r2SCAN+rVV10 gives the etch step *TiF3 + HF(g) → *TiF3-F + H (on 1 OH) (HF splitting its H-F bond; once the site has reacted with 3 HF) on bare anatase TiO2(001) (1.28 nm² cell) (remark: the surface is metastable, as it has a lower form) a r(Ti-F) at the TS, bond formed of 2.69 Å, an interatomic F-H distance in the activated complex (bond cleaved by the reaction) of 0.98 Å and a lower bound on the magnitude of the transition-state imaginary frequency of 68 1/cm.